Computed values

crystal  space group  case  functional  remark  result
HfZrSi2  P4/mmm  -  r2SCAN  -  lowest Γ-point phonon frequency excluding acoustic modes (imaginary reported as negative) 99.42 cm⁻¹
YScN2  #12  -  PET-MAD-S 1.6 (machine-learned potential)  -  average volume per atom 13.1 Å3/atom
SnGeSeTe3  #36  -  r2SCAN+D3(BJ)  -  formation energy from the elements -0.13 eV per atom
Cd3Sn2Se2Te3  #12  under biaxial strain of -0.75% in the (001) plane  r2SCAN+SOC  -  density of electronic states g(E) within roughly 0.2 eV on either side of the Fermi level 0.092 states/eV per atom
In8Al  #139  -  mBEEF  -  theoretical VBM–CBM gap 0.00 eV
POF  #4  -  GLLB-SC  -  orientationally averaged effective hole mass (harmonic average) 1.371 m_e
VWMnGe  F-43m  -  SOGGA  not the ground state; doubtful  formation energy from the elements 0.00 eV per atom
Hf4Se5S3  #6  Pm ordered phase, 33% dissimilar pairs  optB86b-vdW  doubtful: it includes the strain energy of another functional's geometry  energy relative to the Pm ordering with 54% unlike pairs -1.699 meV per atom